{"formula": "CsBiZr2O6", "sg": "P4/mmm", "xc": "PBE", "V/N [Å^3/atom]": 18.7}
{"formula": "TaNb4Te4", "sg": "P-1", "xc": "r2SCAN", "net magnetization [μ_B/atom]": 0.00}
{"formula": "GeSbAsO6", "sg": "P312", "xc": "HSE06", "computed minimum direct band gap [eV]": 3.27, "density [g/cm^3]": 5.90, "energy relative to the most stable decomposition products [meV per atom]": 87}
{"formula": "Bi2SCl", "sg": "R-3m", "xc": "r2SCAN+rVV10", "density [g/cm^3]": 6.61, "energy relative to the most stable decomposition products [meV per atom]": 67, "cohesion energy [eV atom⁻¹]": 2.93, "total DOS at the Fermi energy [per eV per atom]": 0.13}